DFT results

[r2SCAN meta-GGA] (10-11)-oriented MgBe2P2 surface (space group P-3m1, no. 164): surface energy = 0.60 J/m2
[r2SCAN+rVV10] (150)-oriented Mg4ZnSe5 surface (space group Cmc2_1, no. 36): surface energy = 0.56 J/m2
[r2SCAN+U] (010)-oriented NiMnV4O12 surface (space group C2, no. 5): surface energy = 0.56 J/m2
[r2SCAN meta-GGA] (211)-oriented chalcopyrite BeGeAs2 surface: surface energy = 1.00 J/m2
[r2SCAN meta-GGA] (103)-oriented SrPtGe3 surface (space group I4mm, no. 107): surface energy = 0.89 J/m2
[GGA-PBEsol] (201)-oriented Ti5Te surface (space group C2/m, no. 12): surface energy = 1.59 J/m2
[r2SCAN meta-GGA] (110)-oriented Ti3Cu4Al2 surface (space group Cmcm, no. 63): surface energy = 2.01 J/m2
[r2SCAN meta-GGA] (10-10)-oriented Fe2Ga3 surface (space group P-3m1, no. 164): surface energy = 1.45 J/m2
[r2SCAN meta-GGA] (11-20)-oriented LiNbO3-type lithium metatantalate surface (remark: perhaps lowered by a distortion): surface energy = 1.44 J/m2
[r2SCAN meta-GGA] (001)-oriented Tb2PdGe2 surface (space group C2/m, no. 12): surface energy = 1.17 J/m2
[r2SCAN+rVV10] (112)-oriented Ca2AgSbO6 surface (space group P2_1/c, no. 14): surface energy = 1.09 J/m2
[r2SCAN meta-GGA] Mn5Ir (space group Cmmm), (101) surface: surface energy = 2.04 J/m2